Compound; Space group; Case; Method; Remark; Result
decomposition of SiH3CH3* to SiH2CH3* + H* over silicon-terminated Mo3Si(110) with preadsorbed bromine (7.4 atoms/nm²); -; surface cell area 1.35 nm²; harmonic transition-state theory on r2SCAN+rVV10//rev-vdW-DF2; "the same calculation in rev-vdW-DF2 missed its lab check on clean surfaces' barriers; the layer rearranges into a higher form than its reference, and a lower one may exist"; "log10 of the forward rate constant in s⁻¹ (200 °C) 1.4; log10 of the forward rate constant in s⁻¹ (300 °C) 3.0; log10 of the forward rate constant in s⁻¹ (400 °C) 4.2; log10 of the backward rate constant in s⁻¹ (300 °C, per site at unit coverages) 6.5; log10 of the reaction probability per collision from the gas (300 °C, if the layer doesn't block it) -9.7"
polar orthorhombic (Pca21) HfO2 with Sn on 6.25% of the cation sites; -; clamped to the polar phase's (111) plane at 0% biaxial strain, in its own lowest orientation, one quasi-random Hf30Sn2O64 cell; HSE06 on r2SCAN+rVV10 geometries; not checked against measurements; energy relative to the polar Pca21 film 0.0 meV per formula unit
H-terminated Si(110) with an additional 3.2 H per nm²; -; recoil ejection of SiH3 from the surface, one run with SiH3 recoiling as a unit at an initial 4.1 eV along the outward normal, bound to the surface by 1 Si–Si bond, its Si starting 0.91 Å below the uppermost atom, 1.25 nm² supercell at 0 K; r2SCAN molecular dynamics; -; largest displacement in the slab (as the SiH3 comes clear) 0.44 Å
an O vacancy near the interface of amorphous Y2O3 on amorphous SiO2; -; 1.3 Å into the amorphous Y2O3 from interface 1, at a site bonded to 4 Y, Fermi level at the VBM of amorphous Y2O3, against O2 molecules; r²SCAN; "one site in one model; not checked against measurements"; "formation energy (charge +1) 3.41 eV; formation energy (charge 0) 6.90 eV"
hydroxylated α-Al2O3(0001), with 15.3 bridging OH per nm²; -; ordered monolayer of the aminosilane C10H12F5NSi (O-H* + R-SiMe2(NMe2) → O-SiMe2R* + HNMe2, R = pentafluorophenyl), 2.56 molecules per nm², 2 per cell; rev-vdW-DF2; not checked against measurements; "reaction energy per molecule (from the uncoated surface and the gas, negative if favourable) -0.20 eV; reaction energy per area (from the uncoated surface and the gas, negative if favourable) -0.5 eV/nm²"
the aqueous oxidation of the Si-Ge bond of SiH(GeH3)2-GeH3 (a cluster model of SiGe) by H2O2 with HF; -; 3 further explicit waters, etchant at 1 mol/L, its parts already together, multistep oxidation; ωB97M-V/C-PCM//B3LYP-D4; this method missed its lab check; "Gibbs energy of the reactant complex relative to the separated reactants (25 °C) 42.9 kJ/mol; Gibbs energy of the first transition state relative to the separated reactants (Si-O forms and 2 H transfers, 25 °C) 144.7 kJ/mol; Gibbs energy of the intermediate relative to the separated reactants (adduct, 25 °C) 145.1 kJ/mol; Gibbs energy of the second transition state relative to the separated reactants (Ge-O forms, Si-Ge breaks, O-O breaks and 2 H transfers, 25 °C) 149.9 kJ/mol; Gibbs energy of the product complex relative to the separated reactants (25 °C) -378.9 kJ/mol"
gas-phase ligand-exchange reaction TiH3Cl + BH3 → TiH4 + BH2Cl; -; -; ωB97X-D3(BJ); -; "Ti-H distance (new bond in the first product) 1.69 Å; Ti-H Mayer bond order (new bond in the first product) 0.97; Hirshfeld charge on the Ti in the first product 0.57 e"
sixfold-coordinated site on ScF3(100); -; ligand transfer F* + Hacac → acac* + HF, which hands acac to a top Sc atom (originally bonded to 6 F), 1.62 nm² surface cell; RPBE//r2SCAN+rVV10; not checked against measurements; "adsorption energy before reaction (negative if bound) -0.73 eV; reaction energy (from the separated reactants to the separated products) -0.14 eV; reaction energy (from the separated reactants to the adsorbed products, before desorption) 0.06 eV; desorption energy of the gaseous product -0.20 eV"
AlN(10-10) passivated with a single NH2 on every outermost Al and a single H on every outermost N; -; etch step *Al + *NH2 + HF(g) + NH3(g) → *Al-F + NH3(g) + NH3(g) (HF turning NH2 into NH3, with NH3 as the proton's relay), 0.93 nm² surface cell; r2SCAN+rVV10; -; "highest occupied level of the slab (before the step, relative to vacuum) -5.28 eV; lowest unoccupied level of the slab (before the step, relative to vacuum) -1.13 eV; highest occupied level of the slab (after the step, with any gaseous product gone, relative to vacuum) -5.55 eV; lowest unoccupied level of the slab (after the step, with any gaseous product gone, relative to vacuum) -1.38 eV"
ZrO2; Pca21, no. 29; hafnium substitutional on zirconium; r²SCAN; this charge state isn't settled; Bader charge of the Hf atom (defect charge +2) 2.71 e
Ru; P63/mmc, no. 194; under (10-11)[-12-10] shear, all other stress components relaxed; RPBE; "not checked against measurements; in r2SCAN an instability sets in before the peak"; engineering shear strain at the peak stress 18.8 %
inward migration of O at the NiAl(100) surface with Al termination; -; O_ads → O_sub for the weakest-bound of 7 adatoms per cell (10.6 atoms nm⁻²), minimum-energy sites, subsurface site taken within the first 2.15 Å, coadsorbates staying on the surface; RPBE + harmonic transition-state theory on rescaled rev-vdW-DF2 geometries and vibrations; "not checked against measurements; the layer reconstructs the surface, and other reconstructions may be lower; metastable, as a structure with a displaced host atom lies lower; a whole plane shifted sideways, so it may depend on the slab's size; rough, as the saddle is mainly a motion of other atoms; the saddle leads to a state with a displaced host atom"; "log10 of the rate constant in s⁻¹ (200 °C) -3.5; log10 of the rate constant in s⁻¹ (300 °C) -0.6; log10 of the rate constant in s⁻¹ (400 °C) 1.5"
ordered Hf0.5Zr0.5O2; P-1, no. 2; interstitial palladium atom, chemically ordered alloy; DD-RSH-CAM; "a lower state may be missing; less sure for a partly filled d or f shell; a charge may not be stable; the carriers may be the host's own; this method missed its lab check"; "transition level above valence band (-2/-3) 6.25 eV; transition level below conduction band (-2/-3) 0.28 eV"
adsorbed W monomer on ML 1T-HfSe2; -; -; HSE06//r2SCAN+rVV10; the same calculation in r2SCAN+rVV10 missed its lab check on barriers; hopping diffusion barrier in the easiest direction 1.193 eV
wurtzite GaN; P63mc; Ca on Ga's site next to interstitial H, charge +1, spin 1/2, about C1 symmetry, nucleus: Ga with 4 N at 1.93 to 1.96 Å, 1.96 Å from the atom with the most spin; HSE06; -; "quadrupole coupling eQVzz/h of ⁶⁹Ga 21.9 MHz; field-gradient asymmetry η 0.13; net spin on the atom (in its Voronoi cell) -0.008 electrons; net s spin on the atom (in its PAW sphere) -0.006 electrons; net p spin on the atom (in its PAW sphere) -0.012 electrons; net d spin on the atom (in its PAW sphere) 0.009 electrons"
Ru substituting for Al at the coincidence interface of Al-terminated θ-CuAl2(001) with two sheets of graphene; -; one solute atom per 1.08 nm², matched at 3:20 surface cells, rotated by 15°, graphene strained by 3.5% and -0.4%; RPBE+D4; "the same calculation in r2SCAN missed its lab check; an idealized interface, with no sites tried inside the graphene; its dispersion energy is unsure; its electronic state is unsure"; Rice-Wang change in the work of separation per solute atom (negative if embrittling) (solute on the CuAl2 fracture surface) -0.12 eV